DFT results

We ran Stillinger-Weber (force field) on ordered ZnS₀.₂Te₀.₈ (#82) and found that its lowest optical phonon at the zone centre (negative if imaginary) is 85.29 cm⁻¹.